Relaxed structures from a DFT study of the reaction Rh(EtCp)(cod)* → Rh(cod)* + (EtCp)* on Rh(111) precovered with 7.6 O per nm²

They can include metastable forms and reference structures, such as a clean host or a free molecule. Learned potentials proposed many of the starting structures, and made any amorphous part.

A slab (O12Rh100), relaxed in rev-vdW-DF2 with the first 50 atoms held:
112
Lattice="13.4753 0 0 -6.7377 11.67 0 0 0 27.5" pbc="T T F"
Rh 0 1.556 6
Rh 2.695 1.556 6
Rh 5.39 1.556 6
Rh 8.085 1.556 6
Rh 10.78 1.556 6
Rh -1.347 3.89 6
Rh 1.348 3.89 6
Rh 4.043 3.89 6
Rh 6.738 3.89 6
Rh 9.433 3.89 6
Rh -2.695 6.224 6
Rh 0 6.224 6
Rh 2.695 6.224 6
Rh 5.39 6.224 6
Rh 8.085 6.224 6
Rh -4.043 8.558 6
Rh -1.347 8.558 6
Rh 1.348 8.558 6
Rh 4.043 8.558 6
Rh 6.738 8.558 6
Rh -5.39 10.892 6
Rh -2.695 10.892 6
Rh 0 10.892 6
Rh 2.695 10.892 6
Rh 5.39 10.892 6
Rh 1.348 0.778 8.2
Rh 4.043 0.778 8.2
Rh 6.738 0.778 8.2
Rh 9.433 0.778 8.2
Rh 12.128 0.778 8.2
Rh 0 3.112 8.2
Rh 2.695 3.112 8.2
Rh 5.39 3.112 8.2
Rh 8.085 3.112 8.2
Rh 10.78 3.112 8.2
Rh -1.347 5.446 8.2
Rh 1.348 5.446 8.2
Rh 4.043 5.446 8.2
Rh 6.738 5.446 8.2
Rh 9.433 5.446 8.2
Rh -2.695 7.78 8.2
Rh 0 7.78 8.2
Rh 2.695 7.78 8.2
Rh 5.39 7.78 8.2
Rh 8.085 7.78 8.2
Rh -4.043 10.114 8.2
Rh -1.347 10.114 8.2
Rh 1.348 10.114 8.2
Rh 4.043 10.114 8.2
Rh 6.738 10.114 8.2
Rh 6.733 2.331 10.347
Rh 9.437 2.331 10.329
Rh 5.39 4.674 10.347
Rh 6.733 7.018 10.339
Rh 10.78 0.011 10.411
Rh -1.343 2.325 10.36
Rh 1.344 2.342 10.353
Rh 4.027 2.327 10.354
Rh -2.686 4.652 10.392
Rh -0.009 4.678 10.354
Rh 2.681 4.687 10.364
Rh 8.086 4.672 10.364
Rh -1.349 7.007 10.378
Rh 1.341 7.015 10.377
Rh 4.05 7.014 10.361
Rh 9.42 7.011 10.369
Rh -2.686 9.324 10.357
Rh 0.01 9.333 10.369
Rh 2.687 9.336 10.359
Rh 5.381 9.331 10.368
Rh 8.078 9.341 10.369
Rh -4.04 11.659 10.381
Rh -1.348 11.655 10.385
Rh 1.352 11.665 10.387
Rh 6.732 11.667 10.39
Rh 5.363 1.614 12.515
Rh 4.039 3.888 12.523
Rh 6.692 3.866 12.492
Rh -2.78 6.22 12.53
Rh 2.768 6.177 12.549
Rh -0.014 1.555 12.636
Rh 2.731 1.621 12.57
Rh 8.038 1.59 12.559
Rh 1.404 3.928 12.562
Rh 9.402 3.949 12.609
Rh -0.049 6.197 12.616
Rh 5.4 6.176 12.589
Rh 8.117 6.196 12.604
Rh -4.01 8.51 12.569
Rh -2.686 10.932 12.638
Rh 2.687 10.923 12.636
Rh 5.376 10.872 12.618
Rh 10.755 1.577 12.652
Rh -1.347 3.932 12.708
Rh -1.36 8.528 12.67
Rh 4.039 8.51 12.674
Rh 6.742 8.48 12.662
Rh -0.003 10.97 12.661
Rh -5.374 10.902 12.763
Rh 1.344 8.519 12.972
O 9.274 2.417 13.827
O -3.986 9.988 13.845
O 4.038 10.148 13.85
O 1.444 0.947 13.868
O 12.11 2.316 13.875
O 0.147 4.652 13.866
O 6.749 6.83 13.861
O -0.148 7.646 13.944
O 2.822 7.558 13.923
O 6.695 10.05 13.858
O -1.357 10.17 13.853
O 1.345 10.291 13.921
